compound & case & method & remark & minimum pseudocubic lattice parameter [Å] & intermediate-length cell edge in the pseudocubic setting [Å] & largest of the three pseudocubic cell lengths [Å] \\
\hline
t-HfO2 (P42/nmc) & pinned to the (101) surface mesh of the polar phase at -1% biaxial strain, own lowest-energy film orientation & DFT (r2SCAN) & not checked against measurements & 4.980 & 5.076 & 5.213 \\
Y-doped tetragonal (P42/nmc) ZrO2 with Y on 6.25% of cation sites and compensating vacancies on 1.56% of O sites & Zr30Y2O63 SQS supercell, one configuration, matched to the polar phase's (111) plane at -2% biaxial strain, own lowest-energy orientation & DFT-PBEsol & not checked against measurements & 5.067 & 5.077 & 5.176 \\
monoclinic HfO2 of space group P21/c doped with Al at a 12.5% cation-site fraction and F at a 6.25% anion-site fraction & 0 GPa, Hf28Al4O60F4 quasirandom supercell, single configuration & DFT (r2SCAN) & not checked against measurements & 5.075 & 5.097 & 5.329 \\
monoclinic (P21/c) ZrO2 with Sc on 12.5% of the cation sites and compensating vacancies on 3.12% of the O sites & stress-free, one quasi-random Zr28Sc4O62 cell & DFT (r2SCAN) & not checked against measurements & 5.168 & 5.201 & 5.323 \\
ZrO2 in the tetragonal P42/nmc phase with 3.12% strontium and 6.25% tantalum substitution on the cation sublattice & 0 GPa, Zr29Ta2SrO64 quasirandom supercell, single configuration & DFT (LDA) & not checked against measurements & 5.048 & 5.049 & 5.112 \\
P-doped monoclinic HfO2 (P21/c) with 12.5% of cation sites doped and charge-compensating cation vacancies on 3.12% of cation sites & 0 GPa, Hf27P4O64 quasirandom supercell, single configuration & DFT-PBEsol & not checked against measurements & 5.110 & 5.129 & 5.300 \\
ZrO2 in the tetragonal P42/nmc phase with 6.25% lanthanum and 6.25% vanadium substitution on the cation sublattice & 0 GPa, Zr28La2V2O64 quasirandom supercell, single configuration & DFT (LDA) & not checked against measurements & 5.055 & 5.106 & 5.120 \\
P21/c monoclinic phase of ZrO2 with Lu dopants at 6.25% of cation sites and charge-neutralizing O vacancies at 1.56% of sites & Zr30Lu2O63 SQS supercell, one configuration, matched to the polar phase's (001) plane at 0% biaxial strain, own lowest-energy orientation & DFT (LDA) & not checked against measurements & 5.026 & 5.215 & 5.251 \\
Y-doped tetragonal (P42/nmc) Hf0.5Zr0.5O2 with Y on 6.25% of cation sites and compensating vacancies on 1.56% of O sites & Hf15Zr15Y2O63 SQS supercell, one configuration, matched to the polar phase's (111) plane at +1% biaxial strain, own lowest-energy orientation & r2SCAN+rVV10 & not checked against measurements; the tetragonal cell is distorted, and is tetragonal only on average & 5.093 & 5.104 & 5.204 \\
tetragonal (P42/nmc) ZrO2 with Si on 12.5% of the cation sites, with the dopants filling adjacent cation planes in turn, normal to the polar phase's a axis & stress-free, Zr28Si4O64 cell & DFT (r2SCAN) & not checked against measurements; the tetragonal cell is distorted, and is tetragonal only on average & 5.096 & 5.107 & 5.176 \\
tetragonal (P42/nmc) ZrO2 with Al on 6.25% of the cation sites, Si on 3.12% of the cation sites and compensating vacancies on 1.56% of the O sites & stress-free, one quasi-random Zr29Al2SiO63 cell & DFT (LDA) & not checked against measurements & 5.017 & 5.041 & 5.075 \\
Si-doped m-Hf0.5Zr0.5O2 (P21/c), 3.12 cat% Si & 0 GPa, Zr16Hf15SiO64 quasirandom supercell, single configuration & DFT-PBEsol & not checked against measurements & 5.101 & 5.165 & 5.303 \\
tetragonal P42/nmc phase of ZrO2 with 12.5% of its cations replaced by Ge atoms clustered on adjacent sites & Zr28Ge4O64 supercell, zero stress & DFT-PBEsol & not checked against measurements & 5.035 & 5.042 & 5.199 \\
polar orthorhombic (Pca21) ZrO2 with Ge on 6.25% of the cation sites & clamped to the polar phase's (111) plane at 0% biaxial strain, in its own lowest orientation, one quasi-random Zr30Ge2O64 cell & DFT (LDA) & not checked against measurements & 4.988 & 5.010 & 5.237 \\
monoclinic HfO2 of space group P21/c doped with Ta at a 12.5% cation-site fraction and N at a 6.25% anion-site fraction & 0 GPa, Hf28Ta4O60N4 quasirandom supercell, single configuration & DFT-PBEsol & not checked against measurements & 5.081 & 5.152 & 5.269 \\
P21/c monoclinic phase of ZrO2 with Nd dopants at 18.8% of cation sites and charge-neutralizing O vacancies at 4.69% of sites & 0 GPa, Zr26Nd6O61 quasirandom supercell, single configuration & hybrid DFT (HSE06) & not checked against measurements & 5.239 & 5.270 & 5.367 \\
m-phase HfO2 (P21/c) containing yttrium at 12.5% and niobium at 12.5% of all cations & 0 GPa, Hf24Y4Nb4O64 quasirandom supercell, single configuration & DFT (r2SCAN) & not checked against measurements & 5.134 & 5.204 & 5.316 \\
dual cation-doped m-Hf0.5Zr0.5O2 (P21/c) with Gd on 6.25% and Ga on 6.25% of cation sites and charge-compensating vacancies on 3.12% of O sites & 0 GPa, Hf14Zr14Gd2Ga2O62 quasirandom supercell, single configuration & r2SCAN+rVV10 & not checked against measurements & 5.132 & 5.178 & 5.298 \\
Gd-doped tetragonal (P42/nmc) Hf0.5Zr0.5O2 with Gd on 12.5% of cation sites and compensating vacancies on 3.12% of O sites & Hf14Zr14Gd4O62 SQS supercell, one configuration, matched to the polar phase's (111) plane at +2% biaxial strain, own lowest-energy orientation & DFT-PBEsol & not checked against measurements; the tetragonal cell is distorted, and is tetragonal only on average & 5.146 & 5.166 & 5.192 \\
monoclinic (P21/c) HfO2 with Ca on 3.12% of the cation sites and Nb on 6.25% of the cation sites & stress-free, one quasi-random Hf29Nb2CaO64 cell & r2SCAN+rVV10 & not checked against measurements & 5.088 & 5.186 & 5.257 \\
dual cation-doped m-ZrO2 (P21/c) with Y on 12.5% and Ge on 6.25% of cation sites and charge-compensating vacancies on 3.12% of O sites & 0 GPa, Zr26Y4Ge2O62 quasirandom supercell, single configuration & DFT (LDA) & not checked against measurements & 5.113 & 5.144 & 5.306 \\
P21/c monoclinic phase of ZrO2 with In dopants at 6.25% of cation sites and charge-neutralizing O vacancies at 1.56% of sites & Zr30In2O63 SQS supercell, one configuration, matched to the polar phase's (001) plane at 0% biaxial strain, own lowest-energy orientation & DFT (r2SCAN) & not checked against measurements & 5.080 & 5.285 & 5.320 \\
tetragonal (P42/nmc) HfO2 with Lu on 12.5% of the cation sites and Ta on 12.5% of the cation sites & stress-free, one quasi-random Hf24Lu4Ta4O64 cell & hybrid DFT (HSE06) & not checked against measurements; the tetragonal cell is distorted, and is tetragonal only on average & 5.081 & 5.093 & 5.182 \\
tetragonal (P42/nmc) ZrO2 with Gd on 6.25% of the cation sites and compensating vacancies on 1.56% of the O sites & clamped to the polar phase's (001) plane at +3% biaxial strain, in its own lowest orientation, one quasi-random Zr30Gd2O63 cell & DFT-PBEsol & not checked against measurements; the tetragonal cell is distorted, and is tetragonal only on average & 5.079 & 5.229 & 5.420 \\